According to r²SCAN, AlGeO3 in P-31m (at 2.5 GPa) has a relative volume variation of -1.677 %.

According to r²SCAN, GaBNP in #156 (under 8 GPa) has a relative volume variation of -4.183 %.

At the r²SCAN level, In₅As₄Sb in #160 (under 0.5 GPa) shows a relative volume variation of -0.903 %.

At the r²SCAN level, MgZr₂Rh in #99 (under 1.5 GPa) shows a relative volume variation of -1.518 %.

According to r²SCAN, Hf5Ga2C3 in R-3m (at 8 GPa) has a relative volume variation of -4.427 %.

At the HSE06 level, Cd₃HgTe₄ in #160 (under 2 GPa) shows a relative volume variation of -4.414 %.

At the r²SCAN level, CdHg₃Te₄ in #121 (under 2 GPa) shows a relative volume variation of -4.358 %.

According to r²SCAN, Ti₄NbCo₅ in #123 (under 1.5 GPa) has a relative volume variation of -0.878 %.

According to HSE06, SrTe in #194 (under 3 GPa) has a relative volume variation of -7.294 %.

According to r²SCAN, Ta₅W in #164 (under 16 GPa) has a relative volume variation of -6.286 %.

At the r²SCAN level, BaLuO₆Br in #149 (under 3 GPa) shows a relative volume variation of -3.544 %.

According to r²SCAN, GaAl₂As₂Sb in #119 (under 6 GPa) has a relative volume variation of -7.330 %.